Computed values

| formula | space group | case | theory | remark | result |
|---|---|---|---|---|---|
| interstitial O$_{2}$ in a-InGaZnO with In:Ga:Zn = 1:1:2 | - | averaged over sites neighbouring voids | DD-PBE0 + transition-state theory with r²SCAN prefactors | a learned potential made the glass; not checked against measurements; it may sooner change its charge at most sites; a lower hop is often missed; one hop doesn't show how mobile it is | log10 of the hop frequency (s⁻¹) of O$_{2}$ over its lowest migration barrier at 100 °C, q = 0 -12.3; log10 of the hop frequency (s⁻¹) of O$_{2}$ over its lowest migration barrier at 250 °C, q = 0 -5.3; log10 of the hop frequency (s⁻¹) of O$_{2}$ over its lowest migration barrier at 400 °C, q = 0 -1.4 |
| the reaction H2* + I* → HI* + H* on Mo(321) precovered with 6.3 I per nm² | - | 1.11 nm² cell | RPBE//rev-vdW-DF2 | an adsorbed state may be short-lived; only an estimate, as no saddle converged | activation barrier with respect to the separately adsorbed reactants 1.70 eV; E$_{a}$ of the reverse step, with the products adsorbed apart as the reference 0.87 eV |
| luzonite Ga$_{0.75}$Al$_{0.25}$As | P$\bar{4}$3m, no. 215 | Fe$_\text{Al}$ defect, atomically ordered alloy, each species in equilibrium with its pure elemental phase | r²SCAN with HSE06 band edges | not checked against measurements | defect formation enthalpy with the Fermi energy at midgap 1.92 eV; favoured charge state with the Fermi energy at the middle of the band gap -1 e |
| zirconium in place of an ruthenium atom in amorphous Ru$_{72}$B$_{28}$ | - | mean of the per-site values | PBEsol on r²SCAN geometries | not checked against measurements; a learned potential made the glass; some hops don't start from their lowest state; only 1 site gave a value; sites were chosen for an easy hop of the host's atom | impurity–vacancy binding energy with a neighboring V_Ru (positive values mean attraction) 0.17 eV; migration barrier into a neighboring Ru vacancy 0.12 eV |
| bare Al(111) slab | - | N atom (bonded to 2 C and Zr; one of 2 alike) of intact adsorbed Zr(NMe2)4, adsorbed at an areal density of 0.91/nm² | r²SCAN ΔSCF on r²SCAN+rVV10 geometries | not checked against measurements; the hole is probably overscreened in this small cell; a charge-transfer final state, so the main line may lie higher | N 1s XPS chemical shift vs. N bonded to 2 C and Zr in gas-phase Zr[N(CH3)2]4 (adsorbate-free surface work function added) -0.32 eV; final-state (screening) part of the N 1s shift (relative to N bonded to 2 C and Zr in gaseous Zr(NMe2)4, after adding the adsorbate-free surface's work function) -1.77 eV |
| Hf$_{0.5}$Zr$_{0.5}$O$_{2}$/SiO$_{2}$ (IL)/Si(001) | - | O atom (bonded to 2 Si at 1.59 to 1.67 Å with an angle of 138°; 1.6 Å from the defect's centre; 0.1 Å into the Si from the Si/SiO2 interface at the channel's lower face) at a Si dangling bond (backed by two Si and one O) (charge +1; 1.0 Å into the Si from the Si/SiO2 interface at the channel's lower face) in a stack | HSE06 ΔSCF | atoms' shifts narrowly missed their lab check; one small model of the interface | O 1s core-level shift (CLS) referenced to the same atom in the defect-free cell 0.72 eV |
| hydroxylated monoclinic ZrO$_{2}$ ($\bar{1}$11) facet with 4.5 μ-OH groups per nm² | - | Ti atom (in C6H18N3Ti; bonded to 3 N, and to 2 O of the surface) of the adsorbed product of the step O-H* + Ti(NMe2)4 → O-Ti(NMe2)3* + HNMe2, adsorbed at an areal density of 0.75/nm² | r²SCAN ΔSCF on r²SCAN+rVV10 geometries | not checked against measurements; the product may have lower forms; less sure for a transition metal in a compound | core-level Ti 2p3/2 binding-energy shift (relative to Ti bonded to 4 N in gaseous Ti(NMe2)4) 0.23 eV; initial-state part of the Ti 2p3/2 shift (relative to Ti bonded to 4 N in gaseous Ti(NMe2)4) 1.15 eV; final-state (screening) part of the Ti 2p3/2 shift (relative to Ti bonded to 4 N in gaseous Ti(NMe2)4) -0.92 eV |
| amorphous In-Ga-Zn oxide (In:Ga:Zn = 2:1:3) | - | In atom (bonded to 5 O at 2.10 to 2.18 Å), defect-free, quenched sample 3 | HSE06 on r²SCAN geometries | such values missed their lab check, which had only other elements; a learned potential made the glass | ¹¹⁵In NQCC (C_Q) 216 MHz |
| indium gallium oxide (amorphous, 1 In per 5 Ga) | - | O atom (bonded to 3 Ga; 2.70 Å from the defect) at an O vacancy holding two H (charge +2; as one H on metal and a hydroxyl; the missing O was bonded to 1 In and 2 Ga; nearest metals Ga at 1.8 Å, Ga at 1.9 Å, In at 2.5 Å, Ga at 3.2 Å and Ga at 3.6 Å) | LAK on r²SCAN geometries | such values missed their lab check; a learned potential made the glass | C_Q(¹⁷O) 5.51 MHz |
| rhombohedral indium gallium zinc oxide | R3m, no. 160 | S$_\text{O}$ defect, ordered model, O site with 1 Ga and 3 Zn nearest neighbors, neutral defect density 1e20 cm⁻³ | PBEsol (partly with r²SCAN force constants) + T-matrix and Boltzmann transport | the same calculation in r2SCAN missed its lab check; the real, disordered material conducts heat much less well | average inverse relaxation time for phonon-defect scattering at 1.5 THz (mass term only) 0.031 ns⁻¹ |
| gas-phase Al(CH$_{3}$CH(CH$_{3}$)O)(CH$_{3}$)$_{2}$ + PH$_{3}$ → Al(CH$_{3}$)$_{2}$(PH$_{2}$) + CH$_{3}$CH(CH$_{3}$)OH | - | - | ωB97X-D3(BJ) | - | d(Al–P) of the new bond in the first product 2.32 angstrom; first-product Mayer bond order for the newly created Al–P bond 1.06; Al Hirshfeld charge (first product) 0.52 e; d(H–O) of the new bond in the second product 0.96 angstrom; Mayer bond order of the second product's new hydrogen–oxygen bond 0.98 |
| a-Si$_{3}$N$_{4}$ surface model with NH$_{2}$ and NH terminations (areal densities of 4.3 and 4.3 nm⁻², respectively) | - | band of the antisymmetric N-H stretch of NH2 bonded to Si (the higher in wavenumber of 2 such; one mode per cell) at the reacting site before the step N-H* + SiMe3(NMe2) → N-SiMe3* + HNMe2, in-plane cell area of 1.2 nm² | rev-vdW-DF2 | such values missed their lab check in r2SCAN+rVV10; one small patch, and a learned potential made the glass | harmonic frequency ω 3500 cm⁻¹ |